Computed values

compound  case  theory  principal ¹³C hyperfine coupling constant of smallest magnitude [MHz]  intermediate-magnitude principal value of the ¹³C hyperfine tensor [MHz]  principal ¹³C hyperfine coupling constant of largest magnitude [MHz]  core contribution to A_iso(¹³C) [MHz]
4H-SiC  Be–Sc defect pair (BeSi–ScSi), 4H polytype, charge -2, spin 1/2, on the hexagonal site of Si and the quasi-cubic site of Si, about Cs symmetry, nucleus: C with 4 Si at 1.86 to 1.91 Å, 2.81 Å from the atom with the most spin, mean of 2 alike  HSE06 hybrid DFT  12.5  12.7  27.4  -4.91